Calculated properties

reaction of SiCl₄ with Si₂H₆ to form SiH₃SiCl₃ and SiH₃Cl in the gas phase by transition-state theory with Eckart tunneling on ωB97M-V//ωB97X-D3(BJ) (remark: not checked against measurements) → log10 of the rate constant in cm³ molecule⁻¹ s⁻¹ (100 °C, high-pressure limit) -51.1, log10 of the rate constant in cm³ molecule⁻¹ s⁻¹ (200 °C, high-pressure limit) -43.3, log10 of the rate constant in cm³ molecule⁻¹ s⁻¹ (300 °C, high-pressure limit) -38.1, log10 of the rate constant in cm³ molecule⁻¹ s⁻¹ (400 °C, high-pressure limit) -34.5